| Formula | Case | Theory | Remark | Result |
|---|---|---|---|---|
| amorphous HfO2 with 6.7 OH per nm² | reaction O-H* + HfCp(NMe2)3 → O-Hf(C5H5)(NMe2)2* + HNMe2 (HfCp(NMe2)3 = (cyclopentadienyl)tris(dimethylamido)hafnium) at a full inhibitor layer of (dimethylamino)trimethylsilane (bound by SiMe3(NMe2) + H* → SiC3H9* + C2H7N; 2.5 per nm²), 1.19 nm² cell | optB88-vdW//r2SCAN+rVV10 | not checked against measurements; a surface atom is drawn up, over an unknown barrier; one patch of a glass that a learned potential made | reaction energy with the products still adsorbed, referenced to the separated reactants -0.03 eV |
| CNH* ⟶ CN* + H* at the Si-terminated (011) facet of IrSi (lattice constants b < a < c) | - | rev-vdW-DF2 | not checked against measurements | reaction energy relative to isolated adsorbed species, without coadsorbate interactions 0.36 eV |